- Mo2SeTe3 in P-6m2: DFT (PBE) calculated minimum direct energy gap 0.576 eV
- HfPt2SSe5, 2D form, uniaxial ε = -2% along the shortest lattice translation: HSE06@PBE calculated minimum direct energy gap 1.638 eV
- rhombohedral ScInO3 in R3c, at 9 GPa: AM05 calculated minimum direct energy gap 3.103 eV
- Ti2SiGeO8 in Imm2: HSE03 calculated minimum direct energy gap 2.913 eV
- orthorhombic K2MgO2 in Immm, same cell size and shape as K2PdO2: HSE06@PBE calculated minimum direct energy gap 2.662 eV
- marcasite-type RuP2, under biaxial strain of +3% in the (100) plane: HSE06@PBE calculated minimum direct energy gap 1.696 eV
- Ge9Si in R3m, +0.75% shear strain between [1-100] and [0001]: GFN1-xTB (tight binding) (remark: doubtful: the gap is so narrow that the bands may be crossed or inverted) calculated minimum direct energy gap 0.063 eV
- LaLuO3 in P21/m, +2.4% biaxial strain in the (100) plane: DFT (PBEsol) calculated minimum direct energy gap 3.876 eV [measured: unstrained LaLuO3 (perovskite, Pnma): optical gap 5.6 eV]
- monoclinic NaAu3S2 in C2/m, at 1.5 GPa: HSE06@PBE calculated minimum direct energy gap 1.876 eV
- rhombohedral YSc2InN4 in R-3m: DFT (PBEsol) calculated minimum direct energy gap 1.503 eV
- orthorhombic AgLiS in Cmcm, under biaxial strain of -1% in the (010) plane: HSE06@PBE calculated minimum direct energy gap 2.540 eV
- monoclinic Si2GeN4 in P2_1/m, applied [100]–[010] shear of +2.4%: HSE06@PBE calculated minimum direct energy gap 5.127 eV
- tetragonal SrYGaO4 in I4mm, at 4 GPa: DFT (LDA) calculated minimum direct energy gap 4.156 eV
- trigonal GaAlSb2 in P3m1: PBEsol+D3(BJ) calculated minimum direct energy gap 0.462 eV
- hexagonal GeZnSSe in P-6m2: PBE0 calculated minimum direct energy gap 1.739 eV
- monoclinic Na5Cl3I2 in C2/m, under biaxial strain of +1% in the (001) plane: HSE06@PBE calculated minimum direct energy gap 4.429 eV